First-principles data

crystal  space group  functional  D(E) averaged from about 0.2 eV below to about 0.2 eV above E_F [states/eV per atom]  largest single-site spin moment (m_max) [Bohr magnetons]
NaLiFe2Bi2  P4mm  WC  0.377  2.409